formula, symmetry, theory, remark, energy of mixing from CrSi2 and WSi2 in the Fddd structure [meV/atom]
orthorhombic CrWSi4 (chromium tungsten silicide), "F222, orthorhombic", SevenNet-l3i5 (machine-learned potential), doubtful: the cell and its end members may not have kept one structure, 42.58
Cr3WSi8, C222, r2SCAN, doubtful: the cell and its end members may not have kept one structure, 17.01